CaSrZn (I4mm, #107) / DFT-r2SCAN / colour CIELAB (L*) 88 / colour CIELAB (a*) -6 / colour CIELAB (b*) 19 / colour CIELAB (C*) 20
C4IrLa3 (C2/m, #12) / DFT-r2SCAN / colour CIELAB (L*) 68 / colour CIELAB (a*) 9 / colour CIELAB (b*) 4 / colour CIELAB (C*) 10